C on As's site with added H near the interface of Al2O3 on As-terminated In0.5Ga0.5As(001), 3.8 Å below the upper Al2O3/As-terminated In0.5Ga0.5As(001) interface (interface 1), in the In0.5Ga0.5As / r2SCAN meta-GGA (remark: one site in one model; shallow levels aren't counted) / stable charge across the gap of In0.5Ga0.5As 0.00 e